First-principles data

clean β-Si3N4(10-10) surface, P atom (bonded to 3 H, and to Si of the surface) of intact adsorbed PH3, coverage = 0.76/nm2
functional: r²SCAN ΔSCF on r²SCAN+rVV10 geometries
remark: not checked against measurements
core-level P 2p3/2 binding-energy shift (relative to P bonded to 3 H in gaseous PH3): 1.93 eV
initial-state part of the P 2p3/2 shift (relative to P bonded to 3 H in gaseous PH3): 3.62 eV
final-state (screening) part of the P 2p3/2 shift (relative to P bonded to 3 H in gaseous PH3): -1.69 eV